Computed values

| Formula | Case | Theory | Remark | Result |
|---|---|---|---|---|
| Ru(PF3)5 on O/Ru(0001) at an O precoverage of 5.0 atoms/nm² | supercell area of 1.59 nm² | rev-vdW-DF2 | - | adsorbate net charge from Bader charge analysis -0.04 e; Δφ on adsorption -0.23 eV; upper end of the adsorbate's harmonic vibrational spectrum 908 cm⁻¹ |
| SiC(CH3)(CHC(CH3)(O))(O) on a (100)-oriented Rh surface | - | rev-vdW-DF2 | - | adsorbate net charge from Bader charge analysis -0.25 e; work function change upon adsorption at one adsorbate per 1.16 nm² -0.77 eV; upper end of the adsorbate's harmonic vibrational spectrum 3039 cm⁻¹ |
| HCl adsorbed on Si-terminated PtSi(011) (axes b < a < c) with 10.1 F per nm² adsorbed beforehand | supercell area of 1.58 nm² | rev-vdW-DF2 | the surface itself rearranges; the layer rearranges into a lower form than its reference; an adsorbed state may be short-lived; the layer has a lower arrangement that the search missed; may include a further rebuilding of the surface | adsorbate net charge from Bader charge analysis 0.01 e; Δφ on adsorption 0.12 eV; upper end of the adsorbate's harmonic vibrational spectrum 2841 cm⁻¹ |
| SiMe2Cl2 adsorbed on bare monoclinic HfO2(-111) | coverage 0.76 per nm², intact | r²SCAN+rVV10 | at best metastable, as a reacted form is lower in r2SCAN+rVV10 | Q_Bader(adsorbate), net 0.04 e; vacuum level shift ΔE_vac due to adsorption -0.92 eV |
| (1,3-cyclohexadiene)(methylcyclopentadienyl)iridium adsorbed on Ir(111), with a quarter layer of O in fcc hollows (2×2) | adsorbed as the whole molecule, 0.98 per square nanometre | r²SCAN+rVV10 | partly dissociated, with a bond stretched by over 18%; a bond of the surface opens | Q_Bader(adsorbate), net 1.06 e; ΔΦ -1.80 eV |
| MoCl5 adsorbed on fluorinated rutile TiO2(110), with 5.2 terminal F and 5.2 bridging F per nm² | coverage 0.87 per nm², intact | r²SCAN+rVV10 | the gap nearly closes, so it's sensitive to the cell and method; the surface is metastable, as it has a lower form | Q_Bader(adsorbate), net 0.35 e; vacuum level shift ΔE_vac due to adsorption -0.45 eV; unsigned net spin moment of the adsorbate by Hirshfeld population analysis 0.61 μB |
| SiCl4 adsorbed on Si-terminated Mo3Si(110) precovered with 14.8 F per nm² | 1.35 nm² cell | rev-vdW-DF2 | the surface itself rearranges; the layer has a lower arrangement that the search missed; may include a further rebuilding of the surface | adsorbate net charge from Bader charge analysis 0.03 e; Δφ on adsorption -0.02 eV; upper end of the adsorbate's harmonic vibrational spectrum 591 cm⁻¹ |
| EtOH adsorbed on bare α-Al2O3(1-102) | adsorbed as the whole molecule, 0.82 per square nanometre | r²SCAN+rVV10 | - | Q_Bader(adsorbate), net -0.06 e; vacuum level shift ΔE_vac due to adsorption -0.60 eV |
| N2 adsorbed on Mo(110) precovered with 2.7 CH2CHCH2 per nm² | 1.12 nm² cell | rev-vdW-DF2 | - | adsorbate net charge from Bader charge analysis -1.48 e; Δφ on adsorption 0.06 eV; upper end of the adsorbate's harmonic vibrational spectrum 1057 cm⁻¹ |
| O* on Ni/Si-terminated NiSi(111) bearing 13.0 O* per nm² | supercell area of 1.16 nm² | rev-vdW-DF2 | the surface itself rearranges; the layer rearranges into a lower form than its reference; the layer has a lower arrangement that the search missed; may include a further rebuilding of the surface | adsorbate net charge from Bader charge analysis -1.68 e; Δφ on adsorption -0.02 eV; upper end of the adsorbate's harmonic vibrational spectrum 618 cm⁻¹ |
| adsorbed SiH3SiH2 on tetragonal WSi2(112) (Si termination, Si precoverage 14.5 nm⁻²) | supercell area of 1.24 nm² | rev-vdW-DF2 | an adsorbed state may be short-lived; the search may have missed a lower arrangement of the layer | adsorbate net charge from Bader charge analysis 0.04 e; Δφ on adsorption -0.15 eV; upper end of the adsorbate's harmonic vibrational spectrum 2150 cm⁻¹ |
| (2,4-dimethylpentadienyl)(ethylcyclopentadienyl)ruthenium adsorbed on bare θ-TaN(0001), ending in Ta | coverage 1.12 per nm², intact | r²SCAN+rVV10 | the program warned about an electronic state; partly dissociated, with a bond stretched by over 18%; the surface is metastable, as it has a lower form; at best metastable, as a reacted form is lower in r2SCAN+rVV10 | Q_Bader(adsorbate), net -2.97 e |